First-principles data

triclinic Cs2ZrBr3Cl3 (space group P1, No. 1)
functional: WC
remark: doubtful
CBM effective mass: 2.09 m_e

tetragonal Ti3Pt3Ge2C (space group I-4m2, No. 119)
functional: r2SCAN
volume per atom: 16.5 A^3/atom